Calculated properties

Q: What does r2SCAN+rVV10 give for MoS2 (P63/mmc) (2H polytype, in shear on (0001) along [1-100], other stresses relaxed)?
A: The strain perpendicular to the slip plane at a shear strain of 5.7% is 0.6 %, the strain perpendicular to the slip plane at a shear strain of 6.1% is 0.7 % and the strain perpendicular to the slip plane at a shear strain of 7% is 0.8 %.

Q: What does r²SCAN give for the recoil ejection of Ti from the surface of fluorinated anatase TiO2(001), with 4.7 terminal F per nm² (Ti recoil perpendicular to and away from the surface, site 1.67 Å below the outermost atom, 5 Ti–O surface bonds, cell area 1.28 nm², 0 K)?
A: The average Ti-O bond length to the surface before the kick is 1.89 angstrom, the pre-recoil Bader charge Q$_{B}$ of the Ti that receives the kick is 2.24 e and the mean Bader charge ⟨q_O⟩ of its bonding partners before the recoil is -1.11 e.

Q: What does DD-r2SCAN give for the oxygen interstitial (O$_{\mathrm{i}}$) in 2H-AlN (total magnetization (μB): 1 for q = -1, 0 for q = -2, metastable minimum for q = -2) (remark: one charge is never the lowest (negative U); such values missed their lab check)?
A: The relaxation energy in charge state -1, from the equilibrium geometry of charge state -2 is 1.65 eV and the relaxation energy in charge state -2, from the equilibrium geometry of charge state -1 is 1.90 eV.

Task: estimate the transition-state theory on r2SCAN+rVV10 result for a single Bi adatom at an A step (with a square microfacet) of Al(111) (remark: this method missed its lab check on barriers).
Answer: downhill hop rate across the step edge, per path, 25 °C 32000 s⁻¹, downhill hop rate across the step edge, per path, 100 °C 1.1e+06 s⁻¹, downhill hop rate across the step edge, per path, 250 °C 6.3e+07 s⁻¹ and downhill hop rate across the step edge, per path, 400 °C 5.9e+08 s⁻¹

Q: What does r2SCAN+rVV10 give for the reaction B-O + CH3OH → B-OCH3 + H-O of one molecule with one B-O bond in borophosphosilicate glass with three B and two P to 14 Si (modelled as Si28B6P4O75) (at one 1.35 Å bond picked as typical, with the attacked B bonded to 3 O, and the leaving O to 1 B and 1 Si at an angle of 149° to the bond, at the transition state) (remark: the glass is a bond-switching model; the attacked bond doesn't fully break)?
A: The atoms-in-molecules (AIM) charge on the B undergoing attack is 2.44 e, the net atomic charge of the leaving O from Bader analysis is -1.53 e, the AIM charge on the oxygen atom from the reactant molecule is -1.31 e and the Bader charge q(H) of the transferred atom is 0.63 e.

Task: estimate the LAK ΔSCF on r2SCAN geometries result for an In atom (neighbours O at 2.09, 2.19, 2.21, 2.22 and 2.29 Å; H at 1.87 Å; nearest metal In at 3.02 Å; 1.87 Å from the defect) at an O vacancy with one H 2.6 Å away (charge -1; as H on metal; the missing O was bonded to 4 In; the metals nearest to the vacant site are In at 1.8 Å, In at 2.1 Å, In at 2.3 Å, In at 3.0 Å and In at 3.9 Å) in amorphous In$_{2}$O$_{3}$ (a-In$_{2}$O$_{3}$) (remark: not checked against measurements; a learned potential made the glass; it may ionize in a larger cell; metals trap two of the electrons, and in HSE06 such forms are almost never as stable as charge +1; without the cell's charged background, about 0.2 eV higher per unit of positive charge).
Answer: In 3d BE shift vs. mean In BE of the defect-free film -0.27 eV

Q: What does transition-state theory on HSE06-D3(BJ)//r2SCAN+rVV10 with a CCSD(T) cluster correction give for the reaction N-H* + N-Sn(NMe2)3* → (N)2Sn(NMe2)2* + HNMe2 (later ligand exchange; following N-H* + Sn(NMe2)4 → N-Sn(NMe2)3* + HNMe2; the grafted Sn is bonded to one NH of the surface) on β-Si3N4(0001) with 6.0 NH2 and 6.0 NH per nm² (1.50 nm² cell) (remark: r2SCAN+rVV10 missed its lab check on barriers; may be largely strain)?
A: The log_10 of the elementary rate constant k in s⁻¹ for passage over the barrier at T = 100 °C is -5.5, the log_10 of the elementary rate constant k in s⁻¹ for passage over the barrier at T = 200 °C is -1.7, the log_10 of the elementary rate constant k in s⁻¹ for passage over the barrier at T = 300 °C is 0.8 and the log_10 of the elementary rate constant k in s⁻¹ for passage over the barrier at T = 400 °C is 2.5.

Q: What does rev-vdW-DF2 give for the reaction Ru(dmpd)2* → Ru(CH3C(CH)CHC(CH2)CH3)(dmpd)* + H* on Ru(10-15) precovered with 11.8 H per nm² (1.69 nm² cell, dmpd: 2,4-dimethylpentadienyl) (remark: this method missed its lab check on clean surfaces' barriers; it binds differently on the clean surface)?
A: The transition-state destabilisation relative to the clean surface, both energies referenced to the gas (positive = less stable) is 2.33 eV.

Q: What does GGA-PBEsol give for B diffusion along the coincidence interface of Cu(111) with Ti-terminated TiN(111) (matched at 4:3 surface cells, rotated by 30°, TiN strained by -2.4% and -2.4%) (remark: the same calculation in r2SCAN missed its lab check; an idealized interface)?
A: The interstitial B E$_{m}$ ∥ [$\bar{1}$01] is 0.75 eV and the interstitial B E$_{m}$ ∥ [1$\bar{2}$1] is 0.75 eV.

Task: estimate the HSE06-D3(BJ)//r2SCAN+rVV10 result for the etch step *GaCl + *N + HF(g) + HF(g) → *GaCl-F + *N-H + HF(g), where F is shared with Ga and Ga (HF splitting its H-F bond over GaCl and N, with a second HF as the proton's relay) on GaN(0001) with Cl:Ga(top) = 3:4 (at one NGa₄ unit with initial-state N–Ga distances of 1.93, 1.94, 1.95 and 1.98 Å, lateral cell area 1.05 nm²) (remark: not checked against measurements; other bonds change too; the polar slab has an unscreened field; the product isn't quite the equation's).
Answer: energy change of reaction, separated reactants to products after desorption 0.76 eV and ΔE from separated reactants to adsorbed products, prior to desorption 0.74 eV

Q: What does a mean-field microkinetic model on RPBE//rev-vdW-DF2 (worse than guessing on published processes) give for the Rh(η4-C4H6)Cp/purge/O$_{3}$/purge/H$_{2}$/purge sequence for thermal ALD of Rh on Rh(211) (doses: 10 Pa for 2 s then 100 Pa for 10 s then 100 Pa for 10 s, with 5 s purges) (remark: this model missed its lab check; every site acts as a step edge in the model; the precursor already loosens a ligand as it lands; the model has no sink for the precursor's carbon, so any that stays limits growth; saturation is unsure, as dense layers rebuild the surface; the window has gaps)?
A: The minimum temperature of the ALD window, scanned from 50 to 400 °C is 50 °C.

Q: What does r2SCAN with HSE06 band edges give for C on Dy's site in bixbyite Dy2O3 (on the 24d site with 6 O neighbours at a mean 2.28 Å, in the growth that favours it most, with chemical potentials relative to the elements of 0 eV for C and -5.59 eV for Dy) (remark: the guest's 4f shell is frozen; not checked against measurements)?
A: The E$_{form}$ at the VBM (q = +1) is 0.52 eV.